Computed values

NiCu₆H₂ (#166) | r²SCAN | phonon-limited resistivity at 300 K 3.4 μΩ cm
tellurium dioxide (#92) | DD-r2SCANH with spin-orbit coupling | theoretical band gap 5.47 eV; vs experiment: optical gap 3.75 eV (α)
ICl (P21/c) | r2SCAN+rVV10 | mean mass of the heavier carrier 3.14 mₑ | ratio of the heavier carrier's mean mass to the lighter one's 1.62
TlGeClF₂ (#11) | the Bethe-Salpeter equation (on r2SCAN's bands) | total oscillator strength of the first bright exciton 1.19 per nm³ | height of the lowest singlet exciton above the lowest triplet 712.6 meV | binding energy of the lowest singlet exciton by the Bethe-Salpeter equation 0.798 eV | height of the first bright exciton above the lowest singlet 0.000 meV
ThNbB4 (P6/mmm) | GGA-PBEsol | theoretical band gap 0.00 eV
Cs₃HgAsS (#186) | at 0 K, r2SCAN+rVV10 | largest clamped Pockels coefficient r 3.49 pm/V | largest clamped n³r 30.6 pm/V | clamped n³r over the permittivity along the field in the best direction 3.50 pm/V
Hf2GeTe2 (R-3m) | phonons alone in PBEsol, at 300 K | mean free path of electrons at 300 K 13.4 nm
KBr₂ (#139) | r2SCAN+rVV10 | density 3.17 g/cm³ | energy above competing phases 72 meV/atom | cohesive energy 2.57 eV/atom | states at Fermi level 0.15 per eV per atom
Li₂CuAl (#216) | r²SCAN | formation energy -0.17 eV/atom
MgBe₂As₂ (#164) | HSE06 | static dielectric constant 17.9
Th₂SbO₃ (#139) | r²SCAN | formation energy -3.30 eV/atom
KClF2 (R-3m) | HSE06 | net magnetic moment 0.00 μB/atom
gold(I) sulfate (#21) | r²SCAN | density 7.80 g/cm³ | energy above competing phases 104 meV/atom | cohesive energy 3.71 eV/atom
LiGeBr₃ (#161) | HSE06 | theoretical least direct gap 3.96 eV
Ba₂ZnCl₆ (#225) | HSE06 | theoretical band gap 5.13 eV
SnW₃O₉ (#191) | r²SCAN | density 7.52 g/cm³ | energy above competing phases 49 meV/atom | cohesive energy 6.16 eV/atom | states at Fermi level 0.18 per eV per atom
Sr₂TiNbO₆ (#87) | r2SCAN, at 300 K with vibrations | volume at 300 K with vibrations by r2SCAN 12.67 Å³ per atom
ordered GeTe₀.₅Se₀.₅ (#160), temperature: 600, bands: hse06, carriers: holes, doping: 19 | strained cells' stresses (r2SCAN+rVV10) | longitudinal modulus, as AMSET was given it 59 GPa
Na₂TlAs₅S₉ (#1) | DD-r2SCANH with spin-orbit coupling | theoretical band gap 2.56 eV
InSCl (#166) | rev-vdW-DF2 | net magnetic moment 0.00 μB/atom
RbAuP (#64) | r²SCAN | electronic permittivity 6.60 | lowest optical vibration at Γ 38 cm⁻¹ | highest vibration at Γ, with the longitudinal shift 415 cm⁻¹
Ba₂NbN₃ (#36) | r2SCAN+rVV10 | density 6.37 g/cm³ | energy above competing phases 54 meV/atom | cohesive energy 5.53 eV/atom
RbTlSb2Te4 (R-3m) | r2SCAN+rVV10 | theoretical band gap 0.59 eV
Mg2Rh3Al2 (R-3m) | r²SCAN | volume 15.8 Å³/atom